Simulation summary

We ran HSE06 on cubic Ti₄CdCu₃O₁₂ (Im3̄) and found that its size of the largest magnetic moment inside any copper atomic sphere is 0.73 μB.